crystal	case	theory	remark	result
bare Mo(110) surface	reaction C8H17S* → C8H16 + SH* at a full inhibitor layer of 1-octanethiol (bound by OctSH → C8H17S* + ½ H2; 5.9 per nm²), 1.54 nm² cell	r²SCAN+rVV10	-	H–S bond length of the newly formed bond in the product 1.39 Å
H-terminated Ge(100)-(2×1), one H per surface dimer atom	reaction Ge-H* + SiHCl3 → Ge-SiHCl2* + HCl, 1.28 nm² cell	HSE06-D3(BJ)//r²SCAN+rVV10	r2SCAN+rVV10 missed its lab check on barriers	energy barrier with respect to the adsorbed state 1.72 eV; ETS relative to the separated reactants 1.25 eV
OH-terminated amorphous SiO2 (4.1 OH nm⁻²)	reaction O-H* + Mn(iPr-amd)2 → O-Mn(iPr-amd)* + HiPr-amd (Mn(iPr-amd)2 = bis(N,N'-diisopropylacetamidinato)manganese) at a full inhibitor layer of (dimethylamino)trimethylsilane (bound by SiMe3(NMe2) + H* → SiC3H9* + C2H7N; 2.8 per nm²), less one molecule per cell,, 1.45 nm² cell	rev-vdW-DF2//r²SCAN+rVV10	not checked against measurements; crowded by its periodic images; one patch of a glass that a learned potential made; the slab has a lower form	energy barrier with respect to the adsorbed state 0.79 eV
aminated m-HfO2(001) with 3.8 bridging NH2/nm² and 3.8 bridging OH/nm²	reaction N-H* + Ru(tmm)(CO)3 → N-Ru(CO)3(tmm·H)* (Ru(tmm)(CO)3 = tricarbonyl(trimethylenemethane)ruthenium), 1.06 nm² cell	r²SCAN+rVV10	not checked against measurements; the slab has a lower form	reaction energy from the separated reactants to the adsorbed products 0.12 eV
TiN(111), with a full layer of F in the places of the next N	(cyclopentadienyl)tris(dimethylamido)hafnium adsorbed, 0.93 nm² cell	transition-state theory on optB88-vdW//r²SCAN+rVV10	not checked against measurements	Arrhenius E_des for intact molecular desorption at 250 °C 0.82 eV; log10 of the rate coefficient for molecular desorption in s⁻¹ at 150 °C 9.0; log10 of the rate coefficient for molecular desorption in s⁻¹ at 250 °C 10.9; log10 of the rate coefficient for molecular desorption in s⁻¹ at 350 °C 12.2; log10 of the rate coefficient for molecular desorption in s⁻¹ at 450 °C 13.0
amorphous WO3 with an OH density of 4.1 nm⁻², as a model of native W oxide	reaction Mo(NMe2)4 → Mo(NMe2)3* + NMe2* (Mo(NMe2)4 = tetrakis(dimethylamido)molybdenum), 1.46 nm² cell	HSE06-D3(BJ)//r²SCAN+rVV10	r2SCAN+rVV10 missed its lab check on barriers; from a constrained structure, not a true saddle; its electronic state is in doubt; one patch of a glass that a learned potential made	energy barrier with respect to the adsorbed state 0.14 eV; ETS relative to the separated reactants -1.16 eV
bare Cu(111) surface	reaction Ru(PhEt)(Et-chd) → Ru(Et-chd)* + PhEt* (Ru(PhEt)(Et-chd) = (1-ethyl-1,4-cyclohexadiene)(ethylbenzene)ruthenium) at a full inhibitor layer of acetylacetone (enol) (bound by Hacac → C5H7O2* + ½ H2; 2.7 per nm²), less one molecule per cell,, 1.48 nm² cell	rev-vdW-DF2//r²SCAN+rVV10	not checked against measurements; the inhibitors move aside, over an unknown barrier	reaction energy from the separated reactants to the adsorbed products -0.65 eV
wurtzite CoO(0001) with 5.7 bridging OH per nm² (a model of cobalt's native oxide)	tetrakis(dimethylamido)hafnium adsorbed on a full inhibitor layer of bis(dimethylamino)dimethylsilane (bound by SiMe2(NMe2)2 + H* → SiC4H12N* + C2H7N; 2.8 per nm²), less one molecule per cell,, 1.40 nm² cell	optB88-vdW//r²SCAN+rVV10	not checked against measurements; this method nearly closes the oxide's gap	energy change on adsorption of the intact molecule (negative if bound) -1.07 eV
bare W(110) surface	tetrakis(dimethylamido)hafnium adsorbed on a full inhibitor layer of (dimethylamino)dimethyl(octyl)silane (bound by SiMe2(nOct)(NMe2) → SiC11H26N* + CH3*; 1.3 per nm²), 1.48 nm² cell	rev-vdW-DF2//r²SCAN+rVV10	not checked against measurements; its electronic state is in doubt	energy change on adsorption of the intact molecule (negative if bound) -0.69 eV
amorphous Si3N4 with surface densities of 4.3 NH2 and 4.3 NH per nm²	H2O adsorbed on a full inhibitor layer of butanoic acid (bound by nPrCOOH + NH2* → C4H7O2* + NH3; 4.3 per nm²), 1.16 nm² cell, gas at 10 Pa	transition-state theory on rev-vdW-DF2//r²SCAN+rVV10	r2SCAN+rVV10 missed its lab check on layers' densities and losses; one patch of a glass that a learned potential made; the slab has a lower form	base-10 logarithm of the equilibrium fractional coverage of the intact adsorbate at 250 °C, without reactions -6.4
hydroxylated rutile SnO2(110), with 4.7 terminal OH and 4.7 bridging OH per nm²	reaction O-[C3H9Si]* + MoO2Cl2 → O-MoOCl2(O[C3H9Si])* at a full inhibitor layer of (dimethylamino)trimethylsilane (bound by SiMe3(NMe2) + H* → SiC3H9* + C2H7N; 2.3 per nm²), less one molecule per cell,, 1.29 nm² cell, gas at 10 Pa	transition-state theory on rev-vdW-DF2//r²SCAN+rVV10	not checked against measurements; a structure isn't fully relaxed; from a constrained structure, not a true saddle; sensitive to the slab's thickness; with estimated vibrations	decadic logarithm of the rate coefficient in s⁻¹ for reaction out of the adsorbed state at 400 °C 0.0
bare Ru(10-10) surface	reaction MoCl5 → MoCl4* + Cl* at a full inhibitor layer of aniline (bound by aniline → C6H6N* + ½ H2; 3.3 per nm²), 0.92 nm² cell	rev-vdW-DF2//r²SCAN+rVV10	not checked against measurements; its electronic state is in doubt; r2SCAN+rVV10's magnetism here may be an artefact; the adsorbed precursor is ionized, so this holds only at about one per cell; the inhibitors move aside, over an unknown barrier	energy barrier with respect to the adsorbed state 1.03 eV
Si(100)-2×1 fully covered by H–Si–Si–NH2 dimers with the same orientation along the row	reaction Si-H* + Ru(dmbd)(CO)3 → Si-Ru(CO)3(dmbd·H)* (Ru(dmbd)(CO)3 = tricarbonyl(2,3-dimethylbutadiene)ruthenium), 1.18 nm² cell, gas at 10 Pa	transition-state theory on ωB97M-V//r²SCAN+rVV10	r2SCAN+rVV10 missed its lab check on sticking probabilities; the product can fall back, so it assumes a further step that takes 1 s; the saddle may be that of another motion; with estimated vibrations	common logarithm of the net per-site reaction rate in s⁻¹ at 150 °C, competition from other reactions ignored -14.7; common logarithm of the net per-site reaction rate in s⁻¹ at 250 °C, competition from other reactions ignored -12.4; common logarithm of the net per-site reaction rate in s⁻¹ at 350 °C, competition from other reactions ignored -12.4; common logarithm of the net per-site reaction rate in s⁻¹ at 450 °C, competition from other reactions ignored -12.7
amorphous Al2O3 with 7.2 OH per nm²	GaCl3 adsorbed on a full inhibitor layer of aniline (bound by aniline + OH* → C6H6N* + H2O; 4.5 per nm²), 1.11 nm² cell	transition-state theory on r²SCAN+rVV10	not checked against measurements; one patch of a glass that a learned potential made; the slab has a lower form; with estimated vibrations	log10 of the rate coefficient for molecular desorption in s⁻¹ at 150 °C 12.3
bare c-TaN(100) (distorted)	reaction Ru(EtCp)(dmpd) → Ru(EtCp)* + dmpd* (Ru(EtCp)(dmpd) = (2,4-dimethylpentadienyl)(ethylcyclopentadienyl)ruthenium), 1.54 nm² cell	optB88-vdW//r²SCAN+rVV10	r2SCAN+rVV10 missed its lab check on barriers; a higher saddle may lie on the way; a structure isn't fully relaxed; an unconfirmed saddle; its electronic state is in doubt; the ideal slab's distortion is peculiar to this cell	ETS relative to the separated reactants -1.32 eV
amorphous MoO3 with 4.1 OH per nm² (a model of molybdenum's native oxide)	reaction O-H* + Ru(EtCp)(dmpd) → O-Ru(EtCp)* + Hdmpd (Ru(EtCp)(dmpd) = (2,4-dimethylpentadienyl)(ethylcyclopentadienyl)ruthenium), 1.46 nm² cell	optB88-vdW//r²SCAN+rVV10	r2SCAN+rVV10 missed its lab check on barriers; an electron probably moves on adsorption; from a constrained structure, not a true saddle; its electronic state is in doubt; one patch of a glass that a learned potential made; the adsorbed molecule is an ion	energy barrier with respect to the adsorbed state 0.92 eV